compound, case, theory, remark, result
"SiO2(101) (α-cristobalite, 4.9 single silanols/nm²)", "band of the bend of CH bonded to two C and Hf (the 2nd highest in wavenumber of 6 such; 2 modes per cell) at the reacting site before the step O-Hf(C5H5)2Cl* + H2O → O-Hf(C5H5)2(OH)* + HCl (earlier: HfCp2Cl2 binds at O-H and loses Cl as HCl), 1.6 nm² cell", GGA-PBEsol, "not checked against measurements; rough, from few k-points", "absolute IR intensity A per cell (E ∥ surface, both directions summed) 1.4 km/mol"
amorphous InGaZnO4 quenched at 3 K/ps, "O atom (bonded to 1 In and 2 Ga at 1.86 to 2.16 Å), defect-free, quenched sample 6", r2SCAN with semicore states, such values missed their lab check; a learned potential made the glass, ¹⁷O C_Q 5.62 MHz
gas-phase abstraction pathway from IrH(CO)4 + O to Ir(CO)4 + OH, -, ωB97X-D3(BJ), -, S(TS) − S(separated reactants) at 298 K and 1 bar on the triplet path -104.5 J/(mol K); zero-point vibrational energy (ZPVE) contribution to the enthalpy of activation from the isolated reactants on the triplet surface -3.5 kJ mol⁻¹
"aminated monoclinic HfO2(001), with 3.8 bridging NH2 and 3.8 bridging OH per nm²", "O atom (bonded to N and 2 Hf of the surface) of reacted atomic O (turned into H2NO (with NH2 from the slab, on Hf)), coverage 0.95 per nm²", r2SCAN ΔSCF on r2SCAN+rVV10 geometries, "its lab check passed, but had no case like this; the surface is metastable, as it has a lower form; other products may be lower", "EB(O 1s) (adsorbate-free surface E_vac = 0, calibrated to one experimental line) 536.31 eV; oxygen 1s core-electron binding energy shift (ΔCEBE) from the same level in the substrate 1.60 eV; O 1s XPS shift due to initial-state effects, measured from the substrate's own peak 0.83 eV; screening component of the substrate-referenced oxygen 1s binding-energy shift 0.77 eV"